Computed values

the (10$\bar{1}$0) Ce3 Sb5 Ti1 surface (P6$_3$/mcm) (terminated by Ce over Sb) was studied in r2SCAN+rVV10, where its workfunction equals 3.35 eV.
A random substitutional alloy of Mn$_{0.75}$Cd$_{0.25}$Se (F$\bar{4}$3m) was studied in hybrid DFT (HSE06), where its computed band gap E$_g$ equals 2.66 eV.
the (110) Ni4 Sn1 U1 surface (F$\bar{4}$3m) (terminated by half a plane of Ni over UNi$_2$Sn) was studied in DFT (r2SCAN), where its workfunction equals 4.18 eV.
Within r2SCAN with HSE06 band edges, a substitutional magnesium impurity at the yttrium site in Ca1 S4 Y2 (Pnma) (4c site at fractional coordinates (0.39, 0.25, 0.92), growth optimized for forming this defect) (remark: further charges may be stable) is found to have a defect formation energy at the valence band maximum (q = +1) of 1.54 eV, a defect formation energy at the valence band maximum (q = 0) of 1.46 eV and a defect formation energy at the valence band maximum (q = -1) of 1.79 eV.
A substitutional nitrogen impurity at the oxygen site in paratellurite (tellurium(IV) oxide) (Δμ at the growth limit of lowest defect ΔH$_f$) was studied in r2SCAN with HSE06 band edges, where its defect formation energy at the valence band maximum (q = +3) equals 0.01 eV, its defect formation energy at the valence band maximum (q = +2) equals 1.05 eV, its defect formation energy at the valence band maximum (q = 0) equals 3.84 eV and its defect formation energy at the valence band maximum (q = -1) equals 5.09 eV.
Interstitial zirconium diffusion in gallium(III) antimonide (GaSb) (zinc-blende, q = +1, unpaired electrons: 3) was studied in DFT (r2SCAN) (remark: If the spin changes on the way, to 1 unpaired electrons, the barrier in r2SCAN could be as low as 1.47 eV), where its E$_{mig}$ for diffusion in three dimensions equals 1.91 eV.
Er vacancy in Er2HfS5 (Pnma) (in the growth that favours it most) was studied in r2SCAN with HSE06 band edges, where its formation energy ΔE$_f$ with the Fermi level at the center of the bandgap equals 1.15 eV.
Within DFT (r2SCAN), a self-trapped electron in Li3BN2 (P21/c) (remark: the carrier may be free) is found to have an E$_{ST}$ of 0.42 eV, a level depth from the CBM (E$_{CBM}$ − E) of 1.99 eV and a lattice distortion energy of 1.57 eV.